DFT results

Task: estimate the r2SCAN result for an O atom (bonded to 3 In; 3.46 Å from the defect) at an O vacancy holding two H (charge +2; as one H on metal and a hydroxyl; the missing O was bonded to 3 In and 1 Zn; nearest metals Zn at 1.8 Å, In at 2.2 Å, In at 2.3 Å, In at 2.8 Å and In at 3.0 Å) in a-InZnO (In:Zn = 1:1) (remark: not checked against measurements; a learned potential made the glass; without the cell's charged background, about 0.2 eV higher per unit of positive charge; with the core hole its sign may differ).
Answer: initial-state chemical shift of the O 1s binding energy from its mean in the defect-free film -0.10 eV and initial-state O 1s core-level binding energy shift relative to the same atom in the defect-free structure 0.02 eV

Task: estimate the rev-vdW-DF2 result for the surface step RuCl4* + Si* → RuCl3* + SiCl* on an Ru(0001) slab carrying 11.8 preadsorbed Si atoms per nm² (1.02 nm² cell) (remark: this method missed its lab check on clean surfaces' barriers; it may split as it lands; the layer has a lower arrangement that the search missed; the barrier may be too high, as the path starts above the reactants' lowest state; the surface itself rearranges; a lower path, on which other bonds change too, may exist; only an estimate, as no saddle converged).
Answer: activation energy relative to the separately adsorbed reactants 1.58 eV

Q: What does LAK on r2SCAN geometries give for a Ga atom (bonded to 4 O; 2.57 Å from the defect) at interstitial H (charge -1; as a hydroxyl; nearest metals Ga at 2.6 Å, Ga at 2.6 Å, In at 2.6 Å, Ga at 2.6 Å and In at 2.7 Å) in In-Ga-Zn oxide (amorphous, 3:2:1 metal atomic ratio) (remark: such values missed their lab check; a learned potential made the glass; it may ionize in a larger cell; metals trap two of the electrons, and in HSE06 such forms are almost never as stable as charge +1)?
A: The NQCC C_Q for Ga-71 is 14.2 MHz.

Task: estimate the optB86b-vdW result for a bilayer of SnSSe (S-Sn-Se from the bottom) in AbC BaC stacking (sites lettered from the bottom, anions in capitals) (remark: not checked against measurements).
Answer: valence band maximum with respect to the top-surface vacuum level -5.957 eV and CBM energy referenced to the top-surface vacuum level -5.251 eV